crystal, system, functional, remark, bond dissociation energy at 0 K [eV]
the gas-phase dissociation TiF4(NH3) → TiF3(NH3) + F, -, B2GP-PLYP-D3(BJ)//ωB97X-D3(BJ), not checked against measurements, 5.43
gas-phase dissociation In(C5Me5)Me → InMe + C5Me5, -, ωB97M-V//ωB97X-D3(BJ), not checked against measurements, 0.94
the gas-phase dissociation SiMe2(SH) → SiMe2 + SH, -, CCSD(T)//ωB97X-D3(BJ), not checked against measurements, 2.81
reaction SiHBr3(g) → SiBr3(g) + H(g), -, ωB97M-V//ωB97X-D3(BJ), not checked against measurements, 3.75
reaction RuH(CO)2(g) → Ru(CO)2(g) + H(g), -, ωB97M-V//ωB97X-D3(BJ), not checked against measurements, 2.81
the gas-phase dissociation Mo(CO)2(NO) → Mo(CO)2 + NO, -, B2GP-PLYP-D3(BJ)//ωB97X-D3(BJ), not checked against measurements; spin-contaminated; a ground state's spin is unsure, 2.58
the gas-phase dissociation Rh(MeCp)(C2H4)2 → Rh(MeCp)(C2H4) + C2H4, -, ωB97M-V//ωB97X-D3(BJ), not checked against measurements, 1.56
the gas-phase dissociation GaCl2(OMe) → GaCl(OMe) + Cl, -, CCSD(T)//ωB97X-D3(BJ), not checked against measurements, 4.26
the gas-phase dissociation RuBr2(CO)2 → RuBr2(CO) + CO, -, PBE0-D3(BJ)//ωB97X-D3(BJ), not checked against measurements, 1.77
NH + NH dissociation channel of the isolated N2H2 molecule, parent molecule: diazene, ωB97M-V//ωB97X-D3(BJ), not checked against measurements, 5.24
gas-phase dissociation GeMe(OH)3 → GeMe(OH)2 + OH, -, ωB97M-V//ωB97X-D3(BJ), not checked against measurements, 4.53
the gas-phase dissociation SiCl2(OH)2 → SiCl(OH)2 + Cl, -, r2SCAN-D4//ωB97X-D3(BJ), not checked against measurements, 4.79